Calculated properties

compound & space group & case & theory & remark & result \\
\hline
F-bearing amorphous Al$_{2}$O$_{3}$, rearranged & - & one impact of a neutral 35 eV Ar atom, normal incidence, aimed 0.1 Å from the highest Al atom, on a line passing 0.84 Å from an F 1.3 Å above the top and 0.10 Å from an Al at the top, slab at 0 K, depths below the host's highest atom, negative above it & r2SCAN molecular dynamics & one trajectory, not a mean; a learned potential made the glass & depth z of the projectile 31.2 fs into the simulation -1.34 Å; depth z of the projectile 46.4 fs into the simulation -1.07 Å; depth z of the projectile 66.8 fs into the simulation -1.16 Å; depth z of the projectile 93.5 fs into the simulation -1.51 Å; depth z of the projectile 118.8 fs into the simulation -1.98 Å; depth z of the projectile 142.5 fs into the simulation -2.43 Å \\
α-WB & I41/amd & - & LAK & not checked against measurements & total Fermi surface area, summed over both spins 29.3 Å⁻²; ⟨v$_{F}$⟩ 7.70 ×10⁵ m/s; electronic density of states at the Fermi energy, N(E$_{F}$) 0.268 states/(eV atom) \\
(-111) facet of monoclinic HfO$_{2}$ hydroxylated to 2.3 terminal and 2.3 bridging OH sites per nm² & - & band of the C-C stretch of CH bonded to two C and Hf (mixed with the bend of CH bonded to two C and Hf; the higher in wavenumber of 2 such; 4 modes per cell) at the reacting site after the step O-H* + HfCp2Cl2 → O-Hf(C5H5)2Cl* + HCl, lateral cell size 1.3 nm² & r2SCAN+rVV10 & such values missed their lab check in r2SCAN+rVV10; the product may have lower forms & ω$_{harm}$ (intensity-weighted mean) 1394 cm⁻¹; harmonic frequency of the deuterated isotopologue (D replacing H) 1361 cm⁻¹ \\
gaseous Ga(C13H30N3S)(Me)2 (C13H30N3S has SMILES CC(C)(C)N=S(C)(=NC(C)(C)C)[N-]C(C)(C)C) & - & from the crystal with space group P21/c, 8 formula units per primitive cell, hypothetical packing copied from the Al analogue, an ordered model of a disordered crystal & rev-vdW-DF2 & - & electric dipole moment 1.58 D; ⟨Ga–N⟩ 2.016 Å; ⟨Ga–C⟩ 1.979 Å \\